Simulation summary

## wurtzite GaN, calcium dopant on a gallium site neighboring a native gallium interstitial, charge +2, atom: Ca with 6 N at 2.09 to 2.65 Å and 5 Ga at 2.48 to 2.63 Å, part of the defect
r2SCAN ΔSCF results
remark: such values missed their lab check, which had only other elements
Ca 2p core-level binding energy shift relative to substitutional Ca on the Ga site in charge state -1: 1.29 eV
Ca 2p BE shift due to initial-state effects, relative to the Ca-on-Ga defect at q = -1: 1.65 eV
final-state contribution to the Ca 2p core-level shift relative to Ca on the Ga site in charge state -1: -0.36 eV